Ca3Ag2Zn2P4 (P-3m1); r2SCAN+rVV10; energy of formation: -0.8 eV per atom